CaMn2PAs (P3m1) was studied in MACE-MPA-0 (machine-learned potential), where its bulk modulus B equals 62 GPa.

Within PBEsol, rhombohedral InAl4P2As3 (#160) (uniaxial ε_[0001] = +2%, ε_⊥ = 0) is found to have a harmonic mean of the directional hole effective masses of 0.239 m0, an E(ε) − E(0) of 3.960 meV/atom and a uniaxial stress σ (positive in tension) of 2.772 GPa.

orthorhombic Ga3PSb2 (#20) was studied in PBE, where its relative energy E_rel (reference: I-4m2 ordering) equals -23.96 meV/atom.

A sheet of BiSbTe3 was studied in r2SCAN, where its ionization energy equals 5.39 eV.

perovskite LaNiO3 (#167) was studied in PBE, where its magnetization M equals 0.11 Bohr magnetons per atom.

Experiment gives unstrained BAsO4 (tetragonal, I-4) a refractive index of 1.68 (at 589 nm). cristobalite-type BAsO4 (I-4) (+3% biaxial strain in the (110) plane) was studied in PBEsol, where its lowest zone-center optical phonon frequency (negative if imaginary) equals 183.6 cm⁻¹, its average ε_∞ equals 3.049 and its static refractive index n(0) averaged over directions equals 1.746.

Within PBE, trigonal CuNi2AuSn2 (#164) (fixed CuPd2AuSn2 cell) is found to have a density of electronic states g(E) within roughly 0.2 eV on either side of the Fermi level of 0.419 states/eV per atom.

tetragonal PtCuAl2 (#123) was studied in PBE, where its formation enthalpy equals -0.58 eV atom⁻¹.

Within PBEsol, rhombohedral AgNiAsCl (#160) is found to have an a-axis lattice constant of 3.264 Å, a lattice constant c of 22.55 Å, a calculated density of 6.633 g/cm3, an average nearest-neighbour interatomic distance of 2.391 Å, a shortest Ni–neighbor distance in the first coordination shell of 2.305 Å and a longest Ni–neighbour distance in the first coordination sphere of 2.494 Å.

In experiments on unstrained ZnO (P63mc), the band gap is 3.2 eV (bulk). Within PBEsol, ZnO (-2.4% (0001) biaxial strain, out-of-plane dimension fixed) is found to have a calculated smallest valence-to-conduction band gap at the same k-point of 0.737 eV.

In the lab, NdNiO3 (perovskite, Pnma) shows an ordered moment of 0.8 μB (for Nd, 0.2 K, small-moment Nd site). cubic NdNiO3 was studied in PBEsol (remark: not the ground state), where its density of electronic states g(E) within roughly 0.4 eV on either side of the Fermi level equals 1.375 states/eV per atom and its maximum local spin moment equals 2.815 Bohr magnetons.

Within LDA, Sc2GaAl2Sb5 (Cm) (Cm order with 50% unlike pairs) (remark: doubtful: it includes the strain energy of another functional's geometry) is found to have a relative energy E_rel (reference: Imm2 ordering) of 2.511 meV/atom.